DFT results

compound & case & functional & remark & result \\
\hline
bare monoclinic HfO2(-111) & surface Hf atom (bonded to 6 O, and to N of the adsorbate; 0.9 Å below the adsorbate-free surface's top heavy atom) beside reacted SiMe2(NMe2)2 (split into C4H12NSi (on Hf and O) and C2H6N (on Hf)), coverage 0.76 per nm² & PBEsol ΔSCF on r2SCAN+rVV10 geometries & its lab check passed, but had no case like this; its calibration, in a metal, may not carry over; other products may be lower; less sure for a transition metal in a compound & Hf 4f7/2 core-level binding energy (CLBE, from the surface's pre-adsorption vacuum level, aligned to one measured peak) 21.49 eV \\
adsorbate-free (111) surface of CoSi$_{2}$ with Si/Co/Si as its top three atomic layers & Hf atom (bonded to 4 N, and to 3 Co of the surface) of intact adsorbed Hf(NMe2)4, adsorbate coverage of 0.91 per nm² & PBEsol ΔSCF on r2SCAN+rVV10 geometries & its lab check passed, but had no case like this; its calibration, in a metal, may not carry over; less sure for a transition metal in a compound & BE(Hf 4f7/2) relative to the Fermi edge with single-line experimental calibration 15.59 eV \\
(0001) face of SiC (4H polytype) bearing one OH per uppermost Si atom & Hf atom (in C8H25HfN4; bonded to 4 N, and to O of the surface) of reacted Hf(NMe2)4 (turned into C8H25HfN4 (with H from the slab, on O)), adsorbate coverage of 1.02 per nm² & PBEsol ΔSCF on r2SCAN+rVV10 geometries & its lab check passed, but had no case like this; an idealized termination; its calibration, in a metal, may not carry over; other products may be lower; less sure for a transition metal in a compound & Hf 4f7/2 core-level binding energy (CLBE, from the surface's pre-adsorption vacuum level, aligned to one measured peak) 20.48 eV \\
amorphous InGaZnO$_{4}$ surface with OH at an areal density of 6.9 nm⁻² & Hf atom (bonded to 3 N and 5 C, and to O of the surface) of intact adsorbed HfCp(NMe2)3, adsorbate coverage of 0.86 per nm² & HSE06 ΔSCF on r2SCAN+rVV10 geometries & its lab check passed, but had no case like this; one small patch, and a learned potential made the glass; the surface is metastable, as it has a lower form; its calibration, in a metal, may not carry over; less sure for a transition metal in a compound & Hf 4f7/2 core-level binding energy (CLBE, from the surface's pre-adsorption vacuum level, aligned to one measured peak) 20.84 eV \\